Calculated properties

one-shot HSE06 on r2SCAN+rVV10 orbitals and geometries gives a free-standing (112) film of 6 cation layers cut from anatase (I41/amd) TiO2 (with 1 × (O replaced by 2 Cl) on each face per 29 Å² cell) (remark: not checked against measurements; these methods wrongly put other TiO2 phases below rutile) an energy relative to the bulk rutile (P42/mnm) phase and free HCl and H2O at 0 K of 71.5 meV per cation and an energy of the crystal that it was cut from relative to the bulk rutile (P42/mnm) phase of -90.5 meV per cation.